Simulation summary

We ran HSE06 hybrid DFT on Ag<sub>3</sub>Br<sub>2</sub>Cl<sub>2</sub> (100) in #2 (thickness t = 7.8 Å) (remark: doubtful: it includes the strain energy of another functional's geometry) and found that its surface energy γ is 0.13 J m⁻².
When LiRuO<sub>3</sub> (11-20) in #167 (thickness t = 5.1 Å) is calculated with GGA-PBEsol, the surface energy γ is 1.22 J m⁻².
We ran MEAM (force field) on the (100) surface of Mn2Fe3 in C2/m (17.2 Å film) and found that its surface energy γ is 1.86 J m⁻².
When MoCr<sub>4</sub> (101) in #87 (thickness t = 10.6 Å) is calculated with WC (remark: doubtful: it includes the strain energy of another functional's geometry), the surface energy γ is 3.57 J m⁻².
When Mg<sub>6</sub>SSe<sub>5</sub> (010) in #12 (thickness t = 5.7 Å) is calculated with GGA-PBEsol, the surface energy γ is 0.92 J m⁻².
When Co<sub>2</sub>PtNi (100) in #139 (thickness t = 5.4 Å) is calculated with EAM (force field), the surface energy γ is 2.38 J m⁻².
When Ag<sub>2</sub>Cu<sub>3</sub> (10-11) in #166 (thickness t = 7.0 Å) is calculated with vdW-DF-cx (remark: doubtful: it includes the strain energy of another functional's geometry), the surface energy γ is 1.63 J m⁻².
We ran SevenNet-l3i5 (machine-learned potential) on NiSn (11-20) in #194 (thickness t = 13.7 Å) and found that its surface energy γ is 1.02 J m⁻².
We ran r2SCAN meta-GGA on Sc<sub>4</sub>FeGa<sub>3</sub> (110) in #123 (thickness t = 11.3 Å) and found that its surface energy γ is 1.55 J m⁻².
When Ag<sub>2</sub>SiAs<sub>2</sub> (110) in #122 (thickness t = 9.6 Å) is calculated with GGA-PBEsol, the surface energy γ is 0.46 J m⁻².
When AuBiAs (001) in #198 (thickness t = 13.1 Å) is calculated with BEEF-vdW (remark: doubtful: it includes the strain energy of another functional's geometry), the surface energy γ is 0.39 J m⁻².
We ran EAM (force field) on MgZrPdCu (110) in #216 (thickness t = 6.8 Å) and found that its surface energy γ is 1.36 J m⁻².
When RbNaHg<sub>2</sub>Br<sub>6</sub> (11-20) in #148 (thickness t = 14.2 Å) is calculated with HSE12s+SOC (remark: doubtful: it includes the strain energy of another functional's geometry), the surface energy γ is 0.00 J m⁻².
When MoRh<sub>3</sub>Zn<sub>2</sub> (110) in #123 (thickness t = 8.0 Å) is calculated with HSE06 hybrid DFT (remark: doubtful: it includes the strain energy of another functional's geometry), the surface energy γ is 2.08 J m⁻².
When RhPt<sub>3</sub> (11-20) in #166 (thickness t = 4.1 Å) is calculated with r2SCAN meta-GGA, the surface energy γ is 2.28 J m⁻².
When the (100) surface of Pd6CuZn2 in Fmmm (8.0 Å film) is calculated with PET-OMAD-S (machine-learned potential), the surface energy γ is 1.68 J m⁻².
We ran r2SCAN meta-GGA on In<sub>3</sub>AlAs<sub>2</sub>Sb<sub>2</sub> (11-20) in #156 (thickness t = 8.8 Å) and found that its surface energy γ is 0.35 J m⁻².
When CoPdNi (100) in #12 (thickness t = 10.6 Å) is calculated with r2SCAN meta-GGA, the surface energy γ is 1.90 J m⁻².
When Ta<sub>4</sub>W<sub>3</sub> (010) in #8 (thickness t = 4.8 Å) is calculated with GGA-PBEsol, the surface energy γ is 3.56 J m⁻².
We ran HSE06 hybrid DFT on the (100) surface of FeCoPd2 in I4/mmm (3.7 Å film) (remark: doubtful: it includes the strain energy of another functional's geometry) and found that its surface energy γ is 1.74 J m⁻².
We ran DFT-LDA on In<sub>3</sub>Ga<sub>2</sub>P<sub>5</sub> (100) in #5 (thickness t = 9.0 Å) (remark: doubtful: it includes the strain energy of another functional's geometry) and found that its surface energy γ is 1.22 J m⁻².
When LaRhSn (10-10) in #189 (thickness t = 12.8 Å) is calculated with HSE06 hybrid DFT (remark: doubtful: it includes the strain energy of another functional's geometry), the surface energy γ is 1.09 J m⁻².
When Ag<sub>4</sub>ZnIn<sub>2</sub> (100) in #12 (thickness t = 5.8 Å) is calculated with GGA-PBEsol, the surface energy γ is 0.81 J m⁻².
When KNa<sub>2</sub>VSe<sub>4</sub> (100) in #121 (thickness t = 11.2 Å) is calculated with GGA-PBEsol, the surface energy γ is 0.20 J m⁻².
When Co<sub>2</sub>PdSi<sub>2</sub> (100) in #127 (thickness t = 6.6 Å) is calculated with r2SCAN+rVV10, the surface energy γ is 2.43 J m⁻².
We ran PET-MAD-S 1.6 (machine-learned potential) on the (10-10) surface of VRu3 in P63/mmc (9.3 Å film) and found that its surface energy γ is 2.67 J m⁻².
We ran MS0 on the (11-20) surface of Ti4C3O in R-3m (7.6 Å film) (remark: doubtful: it includes the strain energy of another functional's geometry) and found that its surface energy γ is 3.18 J m⁻².
When TaNb<sub>8</sub> (100) in #139 (thickness t = 4.9 Å) is calculated with SevenNet-l3i5 (machine-learned potential), the surface energy γ is 2.18 J m⁻².
We ran MACE-MPA-0 (machine-learned potential) on the (110) surface of Y2ZrSb3 in I4/mmm (12.0 Å film) and found that its surface energy γ is 0.45 J m⁻².
We ran PET-OMat-S (machine-learned potential) on Y<sub>4</sub>InSe<sub>3</sub> (100) in #139 (thickness t = 11.6 Å) and found that its surface energy γ is 0.45 J m⁻².
When the (100) surface of MgZr2Sn in I4/mmm (8.6 Å film) is calculated with MACE-MPA-0 (machine-learned potential), the surface energy γ is 1.27 J m⁻².
We ran PET-OMAD-S (machine-learned potential) on the (10-10) surface of Ca3Pd2Ga3Ge in P-62m (18.8 Å film) and found that its surface energy γ is 0.91 J m⁻².